First-principles data

the cyclo[C(CH₂CH₃)CH(O)CHCHCHCH] surface species on ruthenium (101̄1) was studied in rev-vdW-DF2, where its d_min(C–Ru), adsorbate C to surface Ru equals 2.12 angstrom, its d_min(O–Ru), adsorbate O to surface Ru equals 2.09 angstrom, its max. C-C bond length (adsorbate) equals 1.53 angstrom and its d(C–O) in the adsorbate equals 1.46 angstrom.